With r²SCAN+D3(BJ), we obtain for W₂MoS₄Te₂ (No. 8) (uniaxial [010] strain of -2%) a mh* (harmonic average over directions) of 0.892 m_0, an E_strained − E_unstrained of 5.263 meV/atom and a uniaxial stress (tension positive) of -4.149 GPa.
Calculations on Ir₇RhNi₂ (No. 156) (uniaxial [0001] strain of +1.5%) with HSE06 yield an E_strained − E_unstrained of 3.654 meV/atom and a uniaxial stress (tension positive) of 6.162 GPa.